First-principles data

(0001)-oriented hcp Pd surface (space group P6₃/mmc), thickness t = 9.1 Å by DFT (PBE) → electron work function 5.27 eV; vs measured: Pd (Fm-3m): work function = 5 eV (photoelectric)
(11-20)-oriented trigonal PbGeSi₄ surface (space group P3m1), thickness t = 4.1 Å by r2SCAN meta-GGA → electron work function 4.69 eV
MgLu2Ga (space group Fm-3m), (110) surface, 7.5 Å film by DFT (PBEsol) → electron work function 3.91 eV
tetragonal SnCuO₂ (space group P4mm), atomically thin sheet, thickness of 3 layers by DFT-LDA (remark: doubtful: the k-mesh, or the interpolation on it, may be too coarse) → electron work function 5.29 eV
NiH (space group Fm-3m), (001) surface, 5.6 Å film by BLYP → electron work function 4.08 eV
(1 0 0)-oriented tetragonal ZrCo₂Si₂ surface (space group I4/mmm), thickness t = 9.3 Å by DFT (PBE) → electron work function 4.25 eV
(1 0 0)-oriented tetragonal Cu₃SbSe₄ surface (space group I-42m), thickness t = 14.3 Å by DFT (PBE) → electron work function 5.00 eV
Co2FeSi (space group Fm-3m), (110) surface, 4.0 Å film by DFT (PBE) → electron work function 4.73 eV
(0 0 1)-oriented orthorhombic PdNbSi surface (space group Pnma), thickness t = 15.0 Å by DFT (PBE) → electron work function 4.21 eV
(0 1 0)-oriented monoclinic ZrHfCN surface (space group P2₁/m), thickness t = 4.9 Å by DFT (PBE) → electron work function 3.42 eV
trigonal Pt₂Se₃Te (space group P3m1), atomically thin sheet, thickness of 2 layers by PBE+D3(BJ) (remark: doubtful) → electron work function 4.75 eV
hexagonal MoSeTe (space group P6₃mc), atomically thin sheet, thickness of 4 layers by rev-vdW-DF2 (remark: doubtful) → electron work function 5.68 eV